According to DFT (r2SCAN), SrAgAl (Pnnm) has a formation enthalpy of -0.29 eV atom⁻¹.

According to r2SCAN+rVV10, Si3As2Se3 (P2/c) has a formation enthalpy of -0.27 eV atom⁻¹.

According to r2SCAN+rVV10, AlMoO3(PO4) (P21/c, no. 14) has a formation enthalpy of -2.54 eV atom⁻¹.

According to DFT (r2SCAN), MgAl3O (P4/nmm, no. 129) has a formation enthalpy of -1.13 eV atom⁻¹.

According to r2SCAN+rVV10, Ti2AuZnSb3 (P42/mmc, no. 131) has a formation enthalpy of -0.24 eV atom⁻¹.

According to DFT (r2SCAN), BaAg3P (P3m1, no. 156) has a formation enthalpy of -0.37 eV atom⁻¹.

According to DFT (r2SCAN), Ni4Si3 (Pnma, no. 62) has a formation enthalpy of -0.38 eV atom⁻¹.

At the DFT (r2SCAN) level, Zn3Ge3N4 (P-3m1, no. 164) shows a formation enthalpy of 0.11 eV atom⁻¹.

At the DFT (r2SCAN) level, SrBiNbO5 (P21/c) shows a formation enthalpy of -2.56 eV atom⁻¹.

At the DFT (r2SCAN) level, Cu2BeO4 (Pnma, no. 62) shows a formation enthalpy of -1.24 eV atom⁻¹.

According to DFT (r2SCAN), Ti9N (R-3m) has a formation enthalpy of -0.39 eV atom⁻¹.

At the DFT (r2SCAN) level, Ca3Co5Al2Si5 (Imm2, no. 44) shows a formation enthalpy of -0.38 eV atom⁻¹.

According to DFT (r2SCAN), Y2UFe6Ru3B6 (R-3m, no. 166) has a formation enthalpy of -0.33 eV atom⁻¹.

According to r2SCAN+rVV10, Co2BPSe6 (P-1, no. 2) has a formation enthalpy of -0.34 eV atom⁻¹.

At the HSE06+D3 level, AuRuF7 (P21/c, no. 14) shows a formation enthalpy of -1.44 eV atom⁻¹.

According to r2SCAN+U, Fe10V9O30 (P1, no. 1) has a formation enthalpy of -2.06 eV atom⁻¹.

According to DFT (r2SCAN), Lu2ZrO5 (P-1, no. 2) has a formation enthalpy of -3.78 eV atom⁻¹.

According to DFT (r2SCAN), Ru2WO6 (P321, no. 150) has a formation enthalpy of -1.59 eV atom⁻¹.

According to DFT (r2SCAN), SrCoMnN2 (C2/m, no. 12) has a formation enthalpy of -0.43 eV atom⁻¹.

At the DFT (r2SCAN) level, PbSnO4 (P2/c, no. 13) shows a formation enthalpy of -1.39 eV atom⁻¹.

According to DFT (r2SCAN), Ca7LaCo8N8 (P-4m2, no. 115) has a formation enthalpy of -0.72 eV atom⁻¹.

According to r2SCAN+U, CuNiO2 (Cmme, no. 67) has a formation enthalpy of -0.98 eV atom⁻¹.

At the DFT (PBEsol) level, Co3Ni4B3 (P63mc, no. 186) shows a formation enthalpy of -0.27 eV atom⁻¹.

At the r2SCAN+U level, CsVF3 (P63/mmc, no. 194) shows a formation enthalpy of -3.02 eV atom⁻¹.